First-principles data

When the reactant complex of the gas-phase protolysis Cu(dmap)2 + N2H4 → Cu(NH2NH)(dmap) + Hdmap (doublet; Hdmap: 1-dimethylamino-2-propanol, dmap: 1-dimethylamino-2-propoxide) is calculated with r2SCAN-D4//ωB97X-D3(BJ) (remark: not checked against measurements), the relative enthalpy ΔH at 298 K (isolated reactants taken as zero) is -44.6 kJ/mol. When the band of the C-C stretch of CH3 bonded to C (mixed with the rock of CH3 bonded to C; bend of CH bonded to two C and Ru; the lower in wavenumber of 2 such; one mode per cell) at the reacting site after the step Si-H* + Ru(EtCp)(dmpd) → Si-Ru(EtCp)* + Hdmpd (dmpd = 2,4-dimethylpentadienyl) on H-terminated Si(100)-(2×1) (one H per dimer atom) (1.2 nm² cell) is calculated with r2SCAN+rVV10 (remark: the product may have lower forms), the average length of the bonds undergoing the stretching vibration is 1.522 Å, the k_∥ (Cartesian, interatomic, along the bond) is 18.6 eV/Å² and the proportion of the band due to the named motion is 37 %. When a shorted capacitor of tetragonal (P4mm) PbTiO3 (001) between Cr(001) electrodes (16 cation planes thick, ending in TiO2 below and PbO above, bcc Cr strained to fit the film, abrupt single-domain model, polarized away from the top interface, planes counted from the interface that the polarization points away from) is calculated with r2SCAN+rVV10 (remark: not checked against measurements), the average Bader charge of the cations in cation plane 7 is 1.42 e, the average Bader charge of the cations in cation plane 8 is 2.28 e, the average Bader charge of the cations in cation plane 9 is 1.43 e, the average Bader charge of the cations in cation plane 10 is 2.28 e, the average Bader charge of the cations in cation plane 11 is 1.43 e and the average Bader charge of the cations in cation plane 12 is 2.28 e. We ran r2SCAN on HSE06 geometries on B on Si's site next to Ga on Si's site in 4H-SiC (P63mc) (4H polytype, charge -1, spin 1/2, on the hexagonal site of Si and the hexagonal site of Si, about C1 symmetry, nucleus: Si with 4 C at 1.89 to 1.90 Å, 1.89 Å from the atom with the most spin) and found that its site spin magnetisation (Voronoi-cell integration) is 0.005 electrons.